DFT results

Calculations on HCHO(ads) on IrAl(110) with Al/Ir termination with optB88-vdW//rev-vdW-DF2 (remark: the same calculation in rev-vdW-DF2 missed its lab check) yield an energy of adsorption (negative = exothermic) of -1.34 eV and a formation energy referenced to gas-phase CH4, H2O and H2 of 0.92 eV.
Calculations on an intermediate of the gas-phase addition MoOF4 + BH3 → MoH(BH2O)F4 (singlet, with both the old and the new bonds) with PW6B95-D3(BJ)//ωB97X-D3(BJ) (remark: not checked against measurements) yield a H(298 K) − ΣH(free reactants, 298 K) of -28.7 kJ mol⁻¹.
Calculations on the breaking of the germanium-germanium bond in Ge(GeH3)F2-GeH3 (a molecular model of germanium) by the OH⁻ ion in water (3 extra explicit H2O, [etchant] = 1 M, associative pathway) with B3LYP-D4/C-PCM (remark: this method missed its lab check; ωB97M-V's barriers for Ge and SiGe are far above those from measured etch rates) yield an increase in Gibbs energy at 25 °C across the pair of points setting the barrier in ωB97M-V of 101.5 kJ mol⁻¹.
With ωB97M-V//r2SCAN+rVV10, we obtain for the reaction O-H* + O-SiH2Cl* → (O)2SiH2* + HCl (later ligand exchange; following O-H* + SiH2Cl2 → O-SiH2Cl* + HCl; the grafted Si is bonded to one O of the surface) on amorphous InGaZnO4 with 6.9 OH per nm² (1.16 nm² cell) (remark: not checked against measurements; may be largely strain; one patch of a glass that a learned potential made) a reaction energy including product desorption of 0.51 eV, a ΔEr to the adsorbed product state, prior to desorption of 0.11 eV and an energy of desorption of the gaseous product of 0.40 eV.